DFT results

With the study of doping limits (r2SCAN, against HSE06's band edges), we obtain for yttrium selenide fluoride in Cmcm, orthorhombic an n-type doping limit (E_CBM − E_F) of -0.12 eV.

With the study of doping limits (r2SCAN, against HSE06's band edges), we obtain for SrV2O6 in C2/m an n-type doping limit (E_CBM − E_F) of 1.10 eV.